Calculated properties

| Formula | System | Method | Remark | Core-level Zr 3d5/2 binding-energy shift (relative to the substrate's own line) [eV] | Initial-state part of the Zr 3d5/2 shift (relative to the substrate's own line) [eV] | Final-state (screening) part of the Zr 3d5/2 shift (relative to the substrate's own line) [eV] |
|---|---|---|---|---|---|---|
| pristine monoclinic ZrO2(-111) | surface Zr atom (bonded to 5 O, and to F of the adsorbate; 1.0 Å below the adsorbate-free surface's top heavy atom) beside the adsorbed product of the step WF5* → WF4* + F* (earlier: WF6 dissociates at its bond to F), adsorbed at an areal density of 0.75/nm² | r2SCAN ΔSCF on r2SCAN+rVV10 geometries | its lab check passed, but had no case like this; the product may have lower forms; less sure for a transition metal in a compound | 0.46 | 0.33 | 0.13 |